Simulation summary

HSE06 on r2SCAN geometries gives an In atom (bonded to 6 O at 2.12 to 2.35 Å) in glassy InGaZnO4 (quenched, defect-free, sample ID 7) (remark: such values missed their lab check, which had only other elements; a learned potential made the glass) a ¹¹⁵In quadrupolar coupling constant C_Q of 214 MHz. LAK on r2SCAN geometries gives an In atom (bonded to 6 O; 3.35 Å from the defect) at interstitial H (charge -1; as H on metal; nearest metals In at 1.9 Å, In at 1.9 Å, In at 2.5 Å, In at 2.8 Å and Zn at 3.3 Å) in amorphous 5:1:3 indium-gallium-zinc oxide (remark: such values missed their lab check, which had only other elements; a learned potential made the glass; usually not the lowest form at this charge) a ¹¹⁵In quadrupolar coupling constant C_Q of -181 MHz. HSE06 on r2SCAN geometries predicts that an In atom (bonded to 6 O; 3.36 Å from the defect) at interstitial H (charge -1; as H on metal; nearest metals In at 1.8 Å, In at 2.2 Å, Ga at 2.6 Å, In at 2.8 Å and In at 3.4 Å) in amorphous 3:1:1 indium-gallium-zinc oxide (remark: such values missed their lab check, which had only other elements; a learned potential made the glass; usually not the lowest form at this charge; includes a lasting rearrangement of the glass) has a ¹¹⁵In quadrupolar coupling constant C_Q of 186 MHz. LAK on r2SCAN geometries predicts that an In atom (bonded to 5 O; to 6 O without the defect; 2.40 Å from the defect) at an O vacancy holding one H (charge -1; as H on metal; the missing O was bonded to 3 In and 1 Ga; nearest metals Ga at 2.3 Å, In at 2.3 Å, In at 2.4 Å, In at 2.5 Å and Zn at 3.1 Å) in amorphous 1:2:1 indium-gallium-zinc oxide (remark: such values missed their lab check, which had only other elements; a learned potential made the glass; it may ionize in a larger cell; metals trap two of the electrons, and in HSE06 such forms are almost never as stable as charge +1; includes a lasting rearrangement of the glass) has a ¹¹⁵In quadrupolar coupling constant C_Q of 290 MHz. DFT-r2SCAN gives an In atom (bonded to 5 O; 3.10 Å from the defect) at interstitial H (charge -1; as H on metal; nearest metals In at 1.9 Å, In at 2.0 Å, In at 2.9 Å, In at 3.1 Å and In at 3.1 Å) in amorphous In2O3 (remark: such values missed their lab check, which had only other elements; a learned potential made the glass; usually not the lowest form at this charge) a ¹¹⁵In quadrupolar coupling constant C_Q of 314 MHz and an electric field gradient asymmetry parameter of 0.58. DFT-r2SCAN predicts that an In atom (bonded to 6 O; 2.69 Å from the defect) at interstitial H (charge -1; as a hydroxyl; nearest metals In at 2.6 Å, In at 2.7 Å, In at 2.8 Å, In at 2.9 Å and In at 3.1 Å) in amorphous In-Ga oxide (In:Ga = 3:1) (remark: such values missed their lab check, which had only other elements; a learned potential made the glass; it may ionize in a larger cell; metals trap two of the electrons, and in HSE06 such forms are almost never as stable as charge +1; the sign means little, as η is near 1) has a ¹¹⁵In quadrupolar coupling constant C_Q of -229 MHz and an electric field gradient asymmetry parameter of 0.97. LAK on r2SCAN geometries gives an In atom (bonded to 4 O; to 5 O without the defect; 2.59 Å from the defect) at interstitial H (charge -1; as a hydroxyl; nearest metals Zn at 2.5 Å, Zn at 2.5 Å, Zn at 2.6 Å, In at 2.6 Å and In at 2.6 Å) in amorphous In-Zn-O with In:Zn = 1:1 (remark: such values missed their lab check, which had only other elements; a learned potential made the glass; metals trap two of the electrons, and in HSE06 such forms are almost never as stable as charge +1; the sign means little, as η is near 1) a ¹¹⁵In quadrupolar coupling constant C_Q of -130 MHz. LAK on r2SCAN geometries gives an In atom (bonded to 6 O at 2.11 to 2.45 Å) in amorphous 2:2:1 indium-gallium-zinc oxide (quenched, defect-free, sample ID 4) (remark: such values missed their lab check, which had only other elements; a learned potential made the glass; the sign means little, as η is near 1) a ¹¹⁵In quadrupolar coupling constant C_Q of -148 MHz. HSE06 on r2SCAN geometries predicts that an In atom (bonded to 6 O; 2.81 Å from the defect) at interstitial H (charge +1; as a hydroxyl; nearest metals In at 2.6 Å, In at 2.7 Å, In at 2.8 Å, Ga at 3.0 Å and In at 3.2 Å) in amorphous In-Ga-Zn oxide (In:Ga:Zn = 10:1:1) (remark: such values missed their lab check, which had only other elements; a learned potential made the glass) has a ¹¹⁵In quadrupolar coupling constant C_Q of -142 MHz. HSE06 on r2SCAN geometries predicts that an In atom (bonded to 5 O and 1 H; to 6 O without the defect; 1.88 Å from the defect) at interstitial H (charge -1; as H on metal; nearest metals Ga at 1.7 Å, In at 1.9 Å, Zn at 2.7 Å, In at 3.1 Å and Zn at 3.2 Å) in amorphous In-Ga-Zn oxide (In:Ga:Zn = 1:1:2) (remark: such values missed their lab check, which had only other elements; a learned potential made the glass; usually not the lowest form at this charge) has a ¹¹⁵In quadrupolar coupling constant C_Q of -226 MHz. LAK on r2SCAN geometries gives an In atom (bonded to 6 O; to 5 O without the defect; 2.77 Å from the defect) at interstitial H (charge +1; as a hydroxyl; nearest metals Ga at 2.5 Å, Zn at 2.7 Å, In at 2.8 Å, Ga at 3.4 Å and Ga at 3.4 Å) in amorphous 1:3:2 indium-gallium-zinc oxide (remark: such values missed their lab check, which had only other elements; a learned potential made the glass) a ¹¹⁵In quadrupolar coupling constant C_Q of 306 MHz. DFT-r2SCAN gives an In atom (bonded to 4 O at 2.06 to 2.24 Å) in amorphous 2:1:1 indium-gallium-zinc oxide (quenched, defect-free, sample ID 2) (remark: such values missed their lab check, which had only other elements; a learned potential made the glass) a ¹¹⁵In quadrupolar coupling constant C_Q of 308 MHz and an electric field gradient asymmetry parameter of 0.89. HSE06 on r2SCAN geometries predicts that an In atom (bonded to 6 O; 3.88 Å from the defect) at an O vacancy holding one H (charge +1; as H on metal; the missing O was bonded to 1 In and 3 Zn; nearest metals Zn at 1.8 Å, In at 2.1 Å, Zn at 2.4 Å, Zn at 2.4 Å and In at 3.6 Å) in amorphous 5:1:6 indium-gallium-zinc oxide (remark: such values missed their lab check, which had only other elements; a learned potential made the glass) has a ¹¹⁵In quadrupolar coupling constant C_Q of -165 MHz. LAK on r2SCAN geometries predicts that an In atom (bonded to 6 O; 3.23 Å from the defect) at interstitial H (charge +1; as a hydroxyl; nearest metals In at 2.6 Å, In at 2.7 Å, In at 2.9 Å, In at 3.0 Å and In at 3.2 Å) in amorphous In-Zn-O with In:Zn = 5:1 (remark: such values missed their lab check, which had only other elements; a learned potential made the glass; the sign means little, as η is near 1) has a ¹¹⁵In quadrupolar coupling constant C_Q of 180 MHz. HSE06 on r2SCAN geometries predicts that an In atom (bonded to 5 O at 2.06 to 2.29 Å) in amorphous In-Ga-Zn oxide (In:Ga:Zn = 3:1:2) (defect-free, quenched sample 1) (remark: such values missed their lab check, which had only other elements; a learned potential made the glass) has a ¹¹⁵In quadrupolar coupling constant C_Q of -255 MHz. LAK on r2SCAN geometries predicts that an In atom (bonded to 5 O at 2.06 to 2.53 Å) in amorphous 1:1:4 indium-gallium-zinc oxide (quenched, defect-free, sample ID 4) (remark: such values missed their lab check, which had only other elements; a learned potential made the glass) has a ¹¹⁵In quadrupolar coupling constant C_Q of 207 MHz. HSE06 on r2SCAN geometries predicts that an In atom (bonded to 5 O; 3.61 Å from the defect) at interstitial H (charge -1; as a hydroxyl; nearest metals Zn at 2.3 Å, Zn at 2.4 Å, In at 2.5 Å, In at 2.7 Å and In at 3.3 Å) in amorphous 2:1:2 indium-gallium-zinc oxide (remark: such values missed their lab check, which had only other elements; a learned potential made the glass; metals trap two of the electrons, and in HSE06 such forms are almost never as stable as charge +1; includes a lasting rearrangement of the glass) has a ¹¹⁵In quadrupolar coupling constant C_Q of 205 MHz. DFT-r2SCAN predicts that an In atom (bonded to 5 O; to 6 O without the defect; 2.52 Å from the defect) at an O vacancy (charge +2; the missing O was bonded to 2 In and 1 Ga; nearest metals Ga at 2.5 Å, In at 2.5 Å, In at 2.6 Å, Ga at 2.7 Å and In at 3.4 Å) in amorphous In-Ga-O with In:Ga = 1:1 (remark: such values missed their lab check, which had only other elements; a learned potential made the glass) has a ¹¹⁵In quadrupolar coupling constant C_Q of 234 MHz and an electric field gradient asymmetry parameter of 0.86. LAK on r2SCAN geometries gives an In atom (with a share of the trapped electrons; neighbours O at 2.05, 2.09, 2.15 and 2.23 Å; nearest metal In at 2.91 Å; 2.16 Å from the defect) at an O vacancy holding one H (charge -1; as H on metal; the missing O was bonded to 3 In and 1 Ga; nearest metals In at 1.7 Å, Ga at 2.2 Å, In at 2.2 Å, Ga at 2.5 Å and Ga at 3.5 Å) in amorphous In-Ga-O with In:Ga = 2:1 (remark: such values missed their lab check, which had only other elements; a learned potential made the glass; metals trap two of the electrons, and in HSE06 such forms are almost never as stable as charge +1; the sign means little, as η is near 1) a ¹¹⁵In quadrupolar coupling constant C_Q of 137 MHz and an electric field gradient asymmetry parameter of 0.90. LAK on r2SCAN geometries predicts that an In atom (bonded to 5 O; 3.13 Å from the defect) at an O vacancy holding one H (charge +1; as H on metal; the missing O was bonded to 1 In and 2 Zn; nearest metals Zn at 2.0 Å, Zn at 2.2 Å, In at 2.5 Å, Zn at 3.0 Å and In at 3.1 Å) in amorphous 2:1:3 indium-gallium-zinc oxide (remark: such values missed their lab check, which had only other elements; a learned potential made the glass) has a ¹¹⁵In quadrupolar coupling constant C_Q of -279 MHz. HSE06 on r2SCAN geometries gives an In atom (neighbours O at 2.06, 2.10, 2.10, 2.11 and 2.45 Å; nearest metal Ga at 3.01 Å; 2.39 Å from the defect) at an O vacancy (charge +2; the missing O was bonded to 3 In and 1 Ga; nearest metals In at 2.2 Å, In at 2.3 Å, In at 2.4 Å, Ga at 2.4 Å and In at 3.1 Å) in amorphous 4:1:1 indium-gallium-zinc oxide (remark: such values missed their lab check, which had only other elements; a learned potential made the glass) a ¹¹⁵In quadrupolar coupling constant C_Q of 237 MHz and an electric field gradient asymmetry parameter of 0.48. DFT-r2SCAN gives an In atom (bonded to 6 O; 3.70 Å from the defect) at an O vacancy (charge +2; the missing O was bonded to 2 In and 1 Ga; nearest metals In at 2.0 Å, In at 2.4 Å, Ga at 2.6 Å, Ga at 3.0 Å and Ga at 3.4 Å) in amorphous 3:2:1 indium-gallium-zinc oxide (remark: such values missed their lab check, which had only other elements; a learned potential made the glass; the sign means little, as η is near 1) a ¹¹⁵In quadrupolar coupling constant C_Q of -168 MHz and an electric field gradient asymmetry parameter of 0.97.